{"compound": "rhombohedral Sc₄Ir₃", "space_group": "R-3, #148", "method": "r²SCAN", "magnetic moment [μB per atom]": 0.00}
{"compound": "Na2Pb3S4", "space_group": "C2/m", "method": "r²SCAN+rVV10", "magnetic moment [μB per atom]": 0.00}
{"compound": "monoclinic ordered Ba₁.₅Sr₀.₅NF", "space_group": "Cm, #8", "method": "r²SCAN", "magnetic moment [μB per atom]": 0.00}
{"compound": "trigonal Fe₃Al₂Ge", "space_group": "P-3m1, #164", "method": "r²SCAN", "magnetic moment [μB per atom]": 0.00}
{"compound": "SiI2Cl", "space_group": "C2/m", "method": "r²SCAN", "magnetic moment [μB per atom]": 0.00}
{"compound": "cubic NH₃", "space_group": "P2₁3, #198", "method": "r²SCAN+rVV10", "magnetic moment [μB per atom]": 0.00}
{"compound": "monoclinic Ca₂TiTaO₆", "space_group": "P2₁/m, #11", "method": "r²SCAN", "magnetic moment [μB per atom]": 0.00}
{"compound": "hexagonal RbAuTe", "space_group": "P6₃/mmc, #194", "method": "r²SCAN+rVV10", "magnetic moment [μB per atom]": 0.00}
{"compound": "orthorhombic Fe₆SiB₂", "space_group": "Immm, #71", "method": "r²SCAN", "magnetic moment [μB per atom]": 1.51}
{"compound": "Ti2Fe3Pt3", "space_group": "Pmmm", "method": "r²SCAN", "magnetic moment [μB per atom]": 0.72}
{"compound": "orthorhombic CaNi₂Ga₃", "space_group": "Cmcm, #63", "method": "r²SCAN", "magnetic moment [μB per atom]": 0.00}
{"compound": "orthorhombic Hf₃Co₂Si₃", "space_group": "Cmcm, #63", "method": "r²SCAN", "remark": "the magnetic order is undecided", "magnetic moment [μB per atom]": 0.16}